DFT results

formula & symmetry & case & method & remark & result \\
\hline
W(110) (clean surface) & - & Cl atom (bonded to Zr, and to W of the surface; one of 3 alike) of intact adsorbed ZrCl4, coverage 0.88 per nm² & RPBE ΔSCF on r²SCAN+rVV10 geometries & its lab check passed, but had no case like this; partly dissociated, with a bond stretched by over 18% & Cl 2p3/2 core-level binding energy (CLBE, Fermi-level reference, aligned to one measured peak) 198.95 eV \\
Ti(CH3)Cl3(a) + H(a) → Ti(CH3)Cl2(a) + HCl(a) on Al3Ti(110) (Al-terminated) & - & - & harmonic transition-state theory on optB88-vdW//rev-vdW-DF2 & the same calculation in rev-vdW-DF2 missed its lab check on barriers; DFT didn't follow the whole path & lg(kf/s⁻¹) at 200 °C, site-normalised, unit coverages -6.5; lg(kf/s⁻¹) at 300 °C, site-normalised, unit coverages -2.9; lg(kf/s⁻¹) at 400 °C, site-normalised, unit coverages -0.3; log₁₀(k_−1/s⁻¹), reverse step, per site with θ = 1 for each reacting adsorbate, T = 300 °C 10.0 \\
[Hf(C4H6NO4)(OH)3(H2O)2] in aqueous solution & - & distorted octahedral, singlet, ligand bound by 1 carboxyl O, protonated at amine N; ligand, in any protonation state: L-aspartate & B3LYP-D4/C-PCM with no outer waters & - & highest harmonic vibrational frequency 3854 1/cm \\
hafnium(IV) oxide & Pca2_1, #29 & La-for-Hf substitution neighboring the O vacancy, in its lowest form at each charge & HSE06 & not checked against measurements & charge-state transition level (+1/0) referenced to the VBM 3.95 eV; pressure dependence of the (+1/0) level above EV, d(ET − EV)/dP 1 meV/GPa; pressure coefficient of EC − ε(+1/0) 8 meV/GPa \\
Mg_Ru defect 2.3 Å below the Ru(10-11) surface & - & - & r²SCAN+rVV10 on rescaled rev-vdW-DF2 geometries & the same calculation in rev-vdW-DF2 missed its lab check on pure metals & Mg-for-Ru substitution energy vs. solid magnesium and ruthenium 0.74 eV; energy of the impurity at this site relative to the same kind of site 4.4 Å deep (negative means more stable here) 0.10 eV \\
clean (0001) face of Al2O3 in the alpha phase & - & C atom (bonded to 3 H and N) of intact adsorbed MeNH2, coverage 0.73 per nm² & HSE06 ΔSCF on r²SCAN+rVV10 geometries & not checked against measurements & core-level C 1s binding-energy shift (relative to C bonded to 3 H and N in gaseous MeNH2) 0.45 eV \\
free-standing (100) slab of polar orthorhombic (Pca21) ZrO2 with 6 cation layers & - & polar axis c, 1×2 cell, bare, doped with 2 Sm for Zr and 1 O vacancy per 51 Å² cell, dopants in the second cation layer & r²SCAN+rVV10 & not checked against measurements & mean doping-induced bond-vector change in cation layer 1 from the dopant-side face 0.42 Å; mean doping-induced bond-vector change in cation layer 2 from the dopant-side face 0.36 Å; mean doping-induced bond-vector change in cation layer 3 from the dopant-side face 0.14 Å; mean doping-induced bond-vector change in cation layer 4 from the dopant-side face 0.04 Å; mean doping-induced bond-vector change in cation layer 5 from the dopant-side face 0.02 Å; mean doping-induced bond-vector change in cation layer 6 from the dopant-side face 0.01 Å \\
magnesium aluminium oxide spinel & - & Se-for-O substitution & DD-RSH-CAM & - & shortest Se–O bond length, q = +4 1.78 Å; off-center displacement of Se (charge state +4) 1.33 Å; shortest Se–O bond length, q = +2 1.88 Å; off-center displacement of Se (charge state +2) 0.65 Å; shortest Se–Al bond length, q = +1 2.38 Å; off-center displacement of Se (charge state +1) 0.57 Å \\
ruthenium monosilicide & Pm-3m, #221 & V_Ru–I complex, I next to 8 Si and 6 Ru & RPBE on rescaled r²SCAN geometries & not checked against measurements; the small cell strains the interstitial, raising its energy & binding energy of interstitial iodine to the vacancy excluding ZPE (positive for attraction) 4.79 eV; vacancy trap binding energy for the iodine interstitial (attraction positive, r2SCAN ZPVE included) 4.80 eV \\
Fe at the Ru(0001)/TiN(111) coincidence interface with Ti-terminated TiN & - & one solute atom per 1.01 nm², matched at 16:13 surface cells, rotated by 13.9°, TiN strained by 0.3% and 0.3% & r2SCAN & this method missed its lab check; an idealized interface, with no sites tried inside the TiN; the conductor would break within itself first & Rice-Wang change in work of separation per solute atom, solute on the TiN fracture surface (negative if embrittling) 0.70 eV; ΔW_sep (solute on the TiN fracture surface) 0.11 J/m² \\
amorphous In-Ga mixed oxide with a molar In-to-Ga ratio of 1:1 & - & Ga atom (bonded to 5 O; 2.35 Å from the defect) at interstitial H (charge +1; as a hydroxyl; nearest metals Ga at 2.4 Å, Ga at 2.4 Å, In at 2.8 Å, In at 2.9 Å and Ga at 3.0 Å) & HSE06 on r²SCAN geometries & such values missed their lab check; a learned potential made the glass; includes a lasting rearrangement of the glass & ⁷¹Ga NMR quadrupolar coupling parameter C_Q 15.0 MHz \\
amorphous InGaZnO4 with 6.9 OH per nm² & - & band of the antisymmetric C-H stretch of CH3 bonded to Si (the higher in wavenumber of 2 such; 3 modes per cell) at the reacting site after the step O-H* + O-SiMe2(NMe2)* → (O)2SiMe2* + HNMe2 (earlier: SiMe2(NMe2)2 binds at O-H and loses NMe2 as HNMe2), 1.2 nm² cell & r²SCAN+rVV10 & not checked against measurements; one small patch, and a learned potential made the glass; the product may have lower forms & IIR per cell (E ⊥ surface) 1.4 km/mol \\